With PBEsol, we obtain for the silver iridium sulfide AgIr2S4 (space group Fd-3m, #227) (wavelength: 555, thickness: 200) a polarization-dependent reflectance difference (555 nm) of 0 points.

Calculations on ilmenite NaBiO3 (space group R-3) with r2SCAN (remark: without LO-TO splitting) yield an ω_max(Γ) of 567 cm⁻¹.

Calculations on the zinc aluminum telluride Zn3Al2Te6 (space group R3, #146) with strained cells' stresses (r²SCAN+rVV10) yield a longitudinal modulus used as AMSET input of 68 GPa.

With r²SCAN+rVV10, we obtain for the zinc indium tin telluride ZnIn2SnTe4 (space group P3m1, #156) a ΔHf of -0.4 eV atom⁻¹.

With a learned potential, quasi-harmonic to first order, on a structure that the potential relaxed and DFT didn't, we obtain for the praseodymium silver antimonide PrAgSb2 (space group P4/nmm, #129) a thermal expansion coefficient along the c axis at 300 K from a machine-learned potential of 8.3 ppm/°C.

With r²SCAN+rVV10, we obtain for GeRb3S3 (space group C2/m, #12) a cell volume per atom of 34 Å³ per atom.

With isotropic Eliashberg theory in PBEsol, we obtain for Li4H (space group R-3m) a superconducting critical temperature Tc from the isotropic Eliashberg equations of 2.3 K.

Calculations on O3Sb2 (space group P21/m, #11) with r²SCAN with spin-orbit coupling yield a valence-band-edge spin splitting calculated with r²SCAN of 0.000 meV, a Rashba parameter at the VBM (r2SCAN) of 0.00 eV Å, a r2SCAN spin splitting at the conduction band minimum of 0.000 meV, a Rashba parameter at the conduction band minimum (r2SCAN) of 0.00 eV Å and a valley splitting energy at the top of the valence band with the r2SCAN meta-GGA of 0.000 meV.